r2SCAN+rVV10 gives the etch step *OH + *OH → *O + H2O(g) (H2O forming from OH and a neighbouring OH; once the site has reacted with 2 HBr) on clean wurtzite ZnO(10-10) surface (1.34 nm² cell) (remark: not checked against measurements; a higher saddle may lie on the way; includes a rearrangement after desorption; the initial surface may have a lower form) an overall energy barrier (largest increase from any state to a subsequent one, including desorption) of 2.23 eV. rev-vdW-DF2 gives inward diffusion of S at the stepped Ir(211) surface (1.4 S atoms/nm², from its most stable site on the surface to that up to 2.15 Å deep) (remark: not checked against measurements; the saddle leads to a state with a displaced host atom) an overall activation energy (no ZPE) of 4.18 eV, a ΔZPE‡ of -0.02 eV and a preexponential factor A at 300 °C of 5.2e+12 s⁻¹.